Computed values

With DFT (PBEsol), we obtain for MoPt3Cu2 (P4/mmm) an electronic DOS in a window of about ±0.2 eV centered on the Fermi energy of 0.612 states/eV per atom, an isotropic shear modulus μ (Hill approximation) of 104.8 GPa, an isotropic Young's modulus in the Voigt–Reuss–Hill (VRH) scheme of 275.1 GPa, a second-order elastic constant C11 of 420.4 GPa, a second-order elastic constant C12 of 135.4 GPa and a second-order elastic constant C13 of 198.6 GPa.